First-principles data

HSE06 on r²SCAN geometries predicts that an O atom (bonded to 2 In and 1 Zn at 1.79 to 2.12 Å) in amorphous InGaZnO4 of low density (5.53 g/cm³) (defect-free, quenched sample 3) (remark: such values missed their lab check; a learned potential made the glass) has a C_Q(¹⁷O) of 5.06 MHz.